harmonic transition-state theory on RPBE//rev-vdW-DF2 gives the reaction Co(acac)3* → Co(CH3C(O)CHC(CH2)O)(acac)2* + H* on Si-terminated CoSi2(111) precovered with 6.1 Co per nm² (1.49 nm² cell, acac: acetylacetonate) (remark: the barrier may be too high, as the path starts above the reactants' lowest state; may be too fast, as any rise to the separated fragments isn't counted; the reactant is unbound in this method, so this means little) a log10 of the rate constant of the forward reaction in s⁻¹ at 200 °C of 8.3, a log10 of the rate constant of the forward reaction in s⁻¹ at 300 °C of 9.1 and a log10 of the rate constant of the forward reaction in s⁻¹ at 400 °C of 9.6.
HSE06 (relaxed in HSE06) gives F_O in low-density a-InGaZnO4 (4.75 g/cm³) (remark: a learned potential made the glass; not checked against measurements) a standard deviation over sites of the Fermi level, counted upwards from the conduction band minimum, at which the ion takes two electrons and parts into a neutral O vacancy and a distant ion (charge +1) of 0.25 eV.
r2SCAN on r2SCAN+rVV10 geometries gives a surface Ge atom (bonded to 3 Ge, and to C of the adsorbate; 0.4 Å below the adsorbate-free surface's top heavy atom) beside intact adsorbed hexafluorobutadiene on bare Ge(100) p(2×2) surface with tilted dimers (surface coverage 0.78 nm⁻²) an initial-state Bader charge of Ge (no core hole) of 0.27 e and a QTAIM charge of Ge in the presence of the core hole, including the hole's charge of -0.01 e.
DFT (r2SCAN) predicts that an O atom (bonded to 2 In and 2 Zn; 3.28 Å from the defect) at an O vacancy holding one H (charge -1; as H on metal; the missing O was bonded to 1 In and 2 Zn; nearest metals Zn at 1.8 Å, In at 1.9 Å, Zn at 1.9 Å, In at 3.1 Å and Ga at 3.5 Å) in amorphous mixed oxide of indium, gallium and zinc in the atomic proportions 3:1:2 (remark: not checked against measurements; a learned potential made the glass; it may ionize in a larger cell; metals trap two of the electrons, and in HSE06 such forms are almost never as stable as charge +1; without the cell's charged background, about 0.2 eV higher per unit of positive charge; with the core hole its sign may differ) has an O 1s binding energy shift in the initial-state approximation, relative to the O mean in the pristine film of -0.05 eV and an initial-state contribution to the O 1s binding energy shift, referenced to the same atom with no defect present of -0.01 eV.
harmonic transition-state theory on r2SCAN+rVV10//rev-vdW-DF2 gives the loss of one H atom from adsorbed Ir(CH2CHCH2)(CO)3 to the Ir(211) surface, leaving Ir(CH2CCH2)(CO)3* and H*, at a hydrogen precoverage of 5.5 atoms per nm² (1.82 nm² surface supercell) (remark: the same calculation in rev-vdW-DF2 missed its lab check on clean surfaces' barriers; an adsorbed state may be short-lived; it may split as it lands; may be too fast, as any rise to the separated fragments isn't counted) a log10 of the rate constant of the forward reaction in s⁻¹ at 200 °C of 11.6, a log10 of the rate constant of the forward reaction in s⁻¹ at 300 °C of 11.7 and a log10 of the rate constant of the forward reaction in s⁻¹ at 400 °C of 11.8.
transition-state theory with Eckart tunneling on PBE0-D3(BJ)//ωB97X-D3(BJ) predicts that the gas-phase reaction MoH2Cp2 + cyclo[CH2SiH2CH2SiH2] → MoH(CH2SiH2CH2SiH3)Cp2 (second reactant: a molecular model of a carbosilane ring of two Si; surface modeled: a low-k organosilicate) (remark: not checked against measurements) has a log10(k∞/cm³ molecule⁻¹ s⁻¹) at 100 °C of -48.1, a log10(k∞/cm³ molecule⁻¹ s⁻¹) at 200 °C of -41.0, a log10(k∞/cm³ molecule⁻¹ s⁻¹) at 300 °C of -36.3 and a log10(k∞/cm³ molecule⁻¹ s⁻¹) at 400 °C of -33.0.
DFT (r2SCAN) predicts that Cl substituting for Si at the coincidence interface of C54 TiSi2(001) with bcc Ta(110) (substituting for Si 3.5 Å from the interface plane, one solute atom per 1.18 nm², matched at 6:15 surface cells, rotated by 10.7°, Ta strained by 1.6% and 0.2%, with a the shortest axis and c the longest) (remark: not checked against measurements; an idealized interface, with no sites tried inside the Ta) has an energy of the segregated solute minus that of the solute on a substitutional site in bulk TiSi2 of -0.70 eV.
ωB97M-V//ωB97X-D3(BJ) gives gaseous MgH(NEt2) (name: (diethylamido)hydridomagnesium) a N 2p component of the MO emptied upon vertical ionization of 76 %, a H 1s component of the MO emptied upon vertical ionization of 18 % and a hole-orbital RMS radius (vertical ionisation) of 1.5 angstrom.